DFT results

Compound, Space group, System, Method, Remark, Result
InGaZnO₄ in the amorphous phase, -, "O atom (neighbours Ga at 1.88 Å (which has 4 O), Ga at 1.95 Å (5 O), Zn at 2.03 Å (4 O), In at 2.14 Å (5 O)), defect-free, quenched sample 8, 1 eV broadening, energy scale calibrated to ZnO's measured peak", r²SCAN with a full core hole, not checked against measurements; a learned potential made the glass, "oxygen K-edge photoabsorption cross section at peak 1 of 2 1.33 Mb; O K-edge XANES peak height (absolute cross section, 2nd of 2 peaks) 0.47 Mb"
ZrO₂ glass, -, "one N2 molecule, at one cell's bottleneck, centred 1.51 Å from the nearest atom of the undisturbed glass, closest contact N to O 2.03 Å", rev-vdW-DF2 on r²SCAN+rVV10 geometries, "not checked against measurements; a learned potential made the glass; for the intact gas, which may also react with the glass; one of the path's saddles is unconfirmed, so the barrier may be too low; a lower path may be missing", "permeation barrier (highest point on the lowest-barrier path through the glass, relative to the free gas) 4.91 eV; activation energy for diffusion, from the most stable site to the top of the easiest path through the glass 3.21 eV"
CH₃C(O)CHC(CH₂)O on Ru(0001), -, -, optB88-vdW//rev-vdW-DF2, the same calculation in rev-vdW-DF2 missed its lab check, formation energy w.r.t. CH₄(g) + H₂O(g) + H₂(g) 3.60 eV
decomposition of the SiF adsorbate to F and Si adatoms on molybdenum (321), -, -, harmonic transition-state theory on rev-vdW-DF2, this method missed its lab check on barriers, "200 °C forward rate constant, log10(k/s⁻¹) 7.5; 300 °C forward rate constant, log10(k/s⁻¹) 8.4; 400 °C forward rate constant, log10(k/s⁻¹) 9.0; base-10 logarithm of the per-site reverse rate constant in s⁻¹ at 300 °C and unit coverages 2.4"
"indium zinc oxide (amorphous, 1 In per 5 Zn)", -, "In atom (neighbours O at 2.09, 2.10, 2.14, 2.20 and 2.57 Å; nearest metal Zn at 2.95 Å; 2.24 Å from the defect) at an O vacancy (charge +1; the missing O was bonded to 3 In; nearest metals In at 2.0 Å, In at 2.0 Å, In at 2.2 Å, Zn at 3.2 Å and Zn at 3.2 Å)", HSE06 on r²SCAN geometries, a learned potential made the glass; it may ionize in a larger cell; this form is never the stable one in HSE06, s-channel spin population in the atom's projector augmented-wave sphere 0.018 electrons; p-orbital spin population in the atom's PAW sphere 0.022 electrons; d-orbital spin population in the atom's PAW sphere 0.010 electrons
hydroxylated m-HfO₂(1̄11) with 2.3 terminal and 2.3 bridging OH groups per nm², -, "reaction O-H* + Ir(acac)3 → O-Ir(acac)2* + Hacac (first ligand exchange), 1.31 nm² cell", ωB97M-V//r²SCAN+rVV10, not checked against measurements, desorption energy of the gas-phase product 2.11 eV
amorphous In-Ga-Zn-O (In:Ga:Zn = 1:3:2), -, "O atom (bonded to 2 In, 1 Ga and 1 Zn at 1.94 to 2.25 Å), defect-free, quenched sample 1", r²SCAN with semicore states, such values missed their lab check; a learned potential made the glass, ¹⁷O quadrupole coupling constant (C_Q) 2.39 MHz
bixbyite indium oxide, -, "vanadium-for-In substitution, on the 24d site with 6 O neighbours at a mean 2.19 Å", HSE06, less sure for a partly filled d or f shell; the host's gap may be too narrow; this method missed its lab check, (2+/+) level relative to the valence band maximum 1.55 eV; (2+/+) level's depth below the conduction band minimum 1.06 eV; (+/0) level relative to the valence band maximum 2.26 eV; donor ionization energy (+/0) 0.34 eV
hydrogen transfer from adsorbed CH₂CH to the N-terminated ε-TaN(101̄1) surface to form adsorbed C₂H₂, -, -, optB88-vdW//rev-vdW-DF2, "the same calculation in rev-vdW-DF2 missed its lab check; the barrier may be too low, as DFT didn't follow the whole path", activation energy from the adsorbed reactant 0.33 eV
amorphous SiO₂ film surface with an areal OH density of 4.1/nm², -, "butyltrihydroxysilane adsorbed, 1.45 nm² cell", transition-state theory on rev-vdW-DF2//r²SCAN+rVV10, not checked against measurements; one patch of a glass that a learned potential made; the slab has a lower form, Arrhenius parameter Ea of molecular desorption at 250 °C 1.20 eV; log10 of the first-order rate constant for molecular desorption in s⁻¹ at 150 °C 5.9; log10 of the first-order rate constant for molecular desorption in s⁻¹ at 250 °C 8.6; log10 of the first-order rate constant for molecular desorption in s⁻¹ at 350 °C 10.5; log10 of the first-order rate constant for molecular desorption in s⁻¹ at 450 °C 11.8
amorphous Al₂O₃ film surface with an areal OH density of 7.2/nm², -, "reaction PH3 → PH2* + H* (with the H going to the surface's O), 1.11 nm² cell, gas at 10 Pa", transition-state theory on r²SCAN+rVV10, this method missed its lab check on sticking probabilities; includes a surface proton's move; one patch of a glass that a learned potential made; other bonds change too; the slab has a lower form, "Arrhenius activation energy Ea with the adsorbed state as initial state, T = 250 °C 1.25 eV; log10 of the prefactor of the reaction from the adsorbed state in s⁻¹ at 250 °C 12.3; log10(k/s⁻¹) from the adsorbed state at 250 °C 0.2; log10(forward TOF / s⁻¹) at 250 °C, without the back reaction -6.4"
rock-salt MgO with 2 Be for Mg in 16 formula units, -, "one quasi-random cell, (001) film clamped to the lattice of TiN, space group P1", LDA, not checked against measurements, strain energy with respect to the stress-free structure 2.3 meV per formula unit; ½(σ11 + σ22) in the film plane (positive when tensile) 2.3 GPa; applied biaxial strain (positive for tension) 0.86 %
osmium (Os), "P6₃/mmc, No. 194", "freestanding (0001) thin film (t = 2.38 nm), 11 atomic layers", r2SCAN, -, Fermi-level DOS per atom 0.669 states/(eV atom)
gaseous ReO(NMe2), -, name: (dimethylamido)oxorhenium, r²SCAN-D4//ωB97X-D3(BJ), "the singlet is spin-contaminated, so the true gap is probably about twice this", S–T gap E_singlet − E_triplet (without ZPVE) 0.13 eV
diamond cubic silicon, -, "nearest-neighbor v_Si–Clᵢ pair, net spin 0 μB at charge +1 and 1 μB at charge 0", HSE06, may be a broken-symmetry spin state, (+/0) level relative to the valence band maximum 0.76 eV; donor ionization energy (+/0) 0.38 eV
Me3In adsorbed on clean Rh(111), -, "coverage 1.01 per nm², reacted: split into InCH3 (on Rh) and 2 × CH3 (on Rh), 2 In-C bonds opened", r²SCAN+rVV10, -, shortest In_ads–Rh_surf bond distance 2.64 angstrom; shortest C_ads–Rh_surf bond distance 2.23 angstrom
SiClN(CH3)2 adsorbed on Ni/Si-terminated NiSi(010) (axes b < a < c), -, -, r²SCAN+rVV10//rev-vdW-DF2, the same calculation in rev-vdW-DF2 missed its lab check, "formation energy w.r.t. CH₄(g), NH₃(g), SiH₄(g), HCl(g) and H₂(g) -1.37 eV"
Y-substituted anatase TiO₂ with 2 Y on the Ti sublattice and 1 vacancy on the O sublattice per 12 f.u., -, "lowest arrangement found, stress-free, space group P1, the ideal anatase cell's axes a ≤ b, single domain at 0 K and fixed strain", LDA, "the same calculation in r2SCAN+rVV10 missed its lab check; the cell is polar, so this may be a frozen ferroelectric's response", "large-signal εr (E ∥ a, ±1 MV/cm) 47.2; polarization change ΔP along a under 1 MV/cm applied in the dielectrically stiffer sense 3.58 μC cm⁻²; stored energy density ∫E dP from 0 to 1 MV/cm along a, in the stiffer sense 1.74 J/cm³; induced polarization P_ind (1 MV/cm, E ∥ a, softer sense) 4.61 μC cm⁻²; dielectric energy density under 1 MV/cm applied in the more polarizable sense along a 2.42 J/cm³"
clean (100) surface of TiN, -, "reaction [CH3S]* + Ru(EtCp)2 → EtCp* + [CH3S]Ru(EtCp) (Ru(EtCp)2 = bis(ethylcyclopentadienyl)ruthenium) at a full inhibitor layer of methanethiol (bound by MeSH → CH3S* + ½ H2; 6.2 per nm²), 1.78 nm² cell, gas at 10 Pa", transition-state theory on optB88-vdW//r²SCAN+rVV10, "not checked against measurements; from a constrained structure, not a true saddle; the final products' energy is unknown; with estimated vibrations", "common logarithm of the net per-site reaction rate in s⁻¹ at 150 °C, competition from other reactions ignored -62.7; common logarithm of the net per-site reaction rate in s⁻¹ at 250 °C, competition from other reactions ignored -50.9; common logarithm of the net per-site reaction rate in s⁻¹ at 350 °C, competition from other reactions ignored -42.8"
gold (Au), "Fm3̄m, No. 225", "exchange of a solute Mg atom with a neighboring Au vacancy, 2.92 Å jump with fractional vector 0, 0.5, 0.5", RPBE, not checked against measurements, migration barrier 0.44 eV
rutile TiO2, P42/mnm, Au on Ti's site, r²SCAN with HSE06 band edges, "spin-orbit coupling matters here, and is left out; less sure for a partly filled d or f shell; the host's gap is unsure", (+/−) level relative to the valence band maximum 1.66 eV; (+/−) level's depth below the conduction band minimum 1.72 eV
SiO₂/GaN stack with interfaces on the polar GaN faces, -, mean line of the regular Ga atoms inside the GaN in a stack, PBEsol on HSE06 geometries, one small model of the interface, σ of the initial-state Ga 2p core-level shifts over atoms 0.11 eV
isolated Mg⁰–Co⁰ atom pair, -, "lowest electronic state found, spin-unrestricted", scalar-relativistic PBE0, unlike r2SCAN's, net unpaired electron count at an internuclear distance of 1.6 Å 3
Ta, Im-3m, "V on Ta's site at the coherent twin boundary on (112), after sliding sideways from the ideal structure", r2SCAN, -, magnetic moment of V at the site nearest the fault plane 1.32 μ_B; m_V away from the fault (bulk-like site) 1.46 μ_B